DFT results

We ran GGA-PBEsol on Mn₂N (P6₃/mmc, No. 194) (under an applied pressure of 6 GPa) and found that its lowest optical phonon at the zone centre (negative if imaginary) is 171.9 cm⁻¹.

We ran r²SCAN on Ta₂Zr₂GeSi (P4mm, No. 99) (fixed Ta₂V₂GeSi cell) and found that its lowest optical phonon at the zone centre (negative if imaginary) is 91.52 cm⁻¹.

We ran r²SCAN on Ga₄Al₂P₃As₃ (P4̄m2, No. 115) (ε_[100] = +4.5%, uniaxial) and found that its lowest optical phonon at the zone centre (negative if imaginary) is 62.24 cm⁻¹, its mean electronic relative permittivity is 9.674 and its long-wavelength refractive index (mean over directions) is 3.110.

When MgHgZn₂Te₄ (P3m1, No. 156) ((0001) biaxial strain, ε = -3%) is calculated with HSE, the lowest optical phonon at the zone centre (negative if imaginary) is 25.05 cm⁻¹.

When La₂Rh₆BC (Fm3̄m, No. 225) is calculated with MACE-MPA-0 (machine-learned potential), the lowest optical phonon at the zone centre (negative if imaginary) is 78.84 cm⁻¹.

We ran r²SCAN on AlNbO₄ (F4̄3m, No. 216) (under an applied pressure of 2 GPa) and found that its lowest optical phonon at the zone centre (negative if imaginary) is -68.46 cm⁻¹, its mean electronic relative permittivity is 2.224, its long-wavelength refractive index (mean over directions) is 1.491 and its birefringence (extraordinary less ordinary index) is 0.000.

We ran r²SCAN on CdGa4Bi4S (R3m) and found that its lowest optical phonon at the zone centre (negative if imaginary) is 22.93 cm⁻¹.

We ran r²SCAN on Nb6Cr (C2/m) (+0.5% uniaxial strain along [100]) and found that its lowest optical phonon at the zone centre (negative if imaginary) is 90.97 cm⁻¹.